Simulation summary

When the reaction [C4H12NSi]* + Ru(C6H6)(chd) → [C4H12NSi]Ru(C6H6)* + chd (Ru(C6H6)(chd) = (benzene)(1,3-cyclohexadiene)ruthenium) at a full inhibitor layer of bis(dimethylamino)dimethylsilane (bound by SiMe2(NMe2)2 + H* → SiC4H12N* + C2H7N; 2.1 per nm²), less one molecule per cell, on amorphous SiO2 surface with an OH density of 4.1 nm⁻² (supercell area 1.45 nm², p_gas = 10 Pa) is calculated with transition-state theory on optB88-vdW//r2SCAN+rVV10 (remark: not checked against measurements; a spectator ligand has slipped on or left its metal; an unconfirmed saddle; one patch of a glass that a learned potential made; the reference layer relaxed to a lower form; the slab has a lower form; with estimated vibrations), the log10(r_net / s⁻¹) per site at 150 °C, competing reactions neglected is -20.5, the log10(r_net / s⁻¹) per site at 250 °C, competing reactions neglected is -16.8 and the log10(r_net / s⁻¹) per site at 350 °C, competing reactions neglected is -14.3.
We ran transition-state theory on rev-vdW-DF2//r2SCAN+rVV10 on the reaction RuO4 → RuO4* (in which the surface's Si-N bond parts) at a full inhibitor layer of methanesulfonic acid (bound by MeSO3H + NH2* → CH3SO3* + NH3; 3.4 per nm²), less one molecule per cell, on amorphous Si3N4 with 4.3 NH2 and 4.3 NH per nm² (1.16 nm² cell, gas at 10 Pa) (remark: not checked against measurements; a structure isn't fully relaxed; from a constrained structure, not a true saddle; its edge-sharing tetrahedra may be unusually reactive; one patch of a glass that a learned potential made; the final products' energy is unknown; the slab has a lower form; with estimated vibrations) and found that its log10(r_net / s⁻¹) per site at 150 °C, competing reactions neglected is -35.3, its log10(r_net / s⁻¹) per site at 250 °C, competing reactions neglected is -28.4 and its log10(r_net / s⁻¹) per site at 350 °C, competing reactions neglected is -23.7.